Within HSE06, ScZrP2 (R-3m, no. 166) is found to have an electronic DOS in a window of about ±0.2 eV centered on the Fermi energy of 0.314 states/eV per atom and a mean Fermi velocity ⟨vF⟩ of 7.635 10⁵ m/s.

AgCu (P4/mmm) (-2% uniaxial strain along [100]) was studied in r2SCAN (remark: doubtful: the k-mesh, or the interpolation on it, may be too coarse), where its electronic DOS in a window of about ±0.2 eV centered on the Fermi energy equals 0.275 states/eV per atom.